{"formula": "Ta2Si", "sg": "I4/mcm", "case": "Ta on Si's site paired with interstitial Si, lowest such form found", "xc": "PBEsol + dilute-defect thermodynamics with r2SCAN vibrations", "remark": "not checked against measurements", "log10 of the equilibrium defect site fraction (per lattice site) at 400 °C, on-stoichiometry": -49.4, "log10 of the equilibrium defect concentration per lattice site at 400 °C with 0.2 at.% excess Si": -54.3, "log10 of the equilibrium defect concentration per lattice site at 400 °C with 0.2 at.% excess Ta": -42.8}
{"formula": "cubic Al2La", "sg": "Fd-3m, cubic", "case": "La_Al antisite paired with an Al interstitial, most stable of the geometries considered", "xc": "r2SCAN + dilute-defect thermodynamics with r2SCAN vibrations", "remark": "not checked against measurements", "log10 of the equilibrium defect site fraction (per lattice site) at 400 °C, on-stoichiometry": -29.9, "log10 of the equilibrium defect concentration per lattice site at 400 °C with 0.2 at.% excess Al": -36.0, "log10 of the equilibrium defect concentration per lattice site at 400 °C with 0.2 at.% excess La": -21.6}